distorted form of the adsorbate-free c-TaN(100) surface, surface Ta atom (bonded to H and 5 N; 0.6 Å below the adsorbate-free surface's top heavy atom; one of 2 alike) beside intact adsorbed SiH4, surface concentration Γ = 0.65 nm⁻² by r²SCAN on r²SCAN+rVV10 geometries (remark: the thin slab distorts; the surface is metastable, as it has a lower form; at best metastable, as a reacted form is lower) -> atoms-in-molecules (AIM) charge on Ta in the ground state 1.81 e, net Bader charge of the core-ionized tantalum atom, core-hole charge included 1.30 e
Ta adatom on free-standing single-layer hexagonal BN with a four-atom vacancy (one N plus its three nearest neighbours) whose 6 rim atoms are singly H-terminated, in its adsorbed configuration by r²SCAN+rVV10 -> Bader charge of Ta 0.54 e, Hirshfeld magnetic moment of Ta 2.49 Bohr magnetons, total spin magnetic moment 3 Bohr magnetons, shortest tantalum–nitrogen distance 2.20 Å, shortest tantalum–boron distance 2.27 Å
rhenium (P6<sub>3</sub>/mmc, no. 194), Ta diffusing by the vacancy mechanism, on the Re sublattice, in a pair with one Re vacancy by r²SCAN -> net Bader charge of the Ta atom in the transition state 1.20 e, local magnetic moment on Ta in the transition state 0.0 Bohr magnetons, defect relaxation volume in the saddle-point configuration 0.2 Å3, minimum Ta-Re distance at the transition state 2.71 Å
β-Si<sub>3</sub>N<sub>4</sub>(0001) (6.0 NH<sub>2</sub>/nm², 6.0 NH/nm²), Ta atom (in C8H24N4Ta; bonded to 4 N, and to N of the surface) of the adsorbed product of the step N-H* + Ta(NMe2)5 → N-Ta(NMe2)4* + HNMe2, surface concentration Γ = 0.67 nm⁻² by r²SCAN on r²SCAN+rVV10 geometries (remark: the product may have lower forms) -> atoms-in-molecules (AIM) charge on Ta in the ground state 2.56 e, net Bader charge of the core-ionized tantalum atom, core-hole charge included 2.27 e, screening electrons gained by the adsorbate with the core hole (Bader count, which overstates charge transfer) 0.31
single interstitial Ta atom in a-Ta<sub>50</sub>C<sub>25</sub>N<sub>25</sub>, initial guess: largest voids, structure relaxed, mean across sites by r²SCAN (remark: a learned potential made the glass) -> q<sub>Bader</sub>(Ta) at the lowest-barrier saddle point 1.38 e, atomic volume of Ta from Bader analysis, saddle point of the easiest hop 13.5 Å3, Ta magnetic moment at the saddle point of the easiest hop 0.0 Bohr magnetons, shortest interatomic distance to Ta at the saddle point of the minimum-barrier jump 2.08 Å
clean (110) surface of tantalum, surface Ta atom (bonded to 14 Ta; 2.2 Å below the surface's top heavy atom; one of 16 alike) by r²SCAN on r²SCAN+rVV10 geometries -> atoms-in-molecules (AIM) charge on Ta in the ground state 0.13 e, net Bader charge of the core-ionized tantalum atom, core-hole charge included -0.78 e
m-HfO<sub>2</sub>(001) between two TaN(001) contacts, Ta atom (bonded to 1 O at 2.14 Å, 5 N at 2.20 to 2.40 Å and 2 Ta at 2.74 to 2.76 Å; in the electrode's outer plane) in a stack by r²SCAN (remark: one small model of the interface; the stack has a lower, rebuilt form) -> tantalum net charge from Bader partitioning of the ground-state density 1.97 e
one Ta atom on free-standing monolayer 1H-WSe2 with two neighbouring Se vacancies in the upper face, where it lands from below by r²SCAN+rVV10 -> Bader charge of Ta 0.83 e, Hirshfeld magnetic moment of Ta 2.81 Bohr magnetons, total spin magnetic moment 5 Bohr magnetons, shortest tantalum–selenium distance 2.50 Å, shortest tantalum–tungsten distance 3.14 Å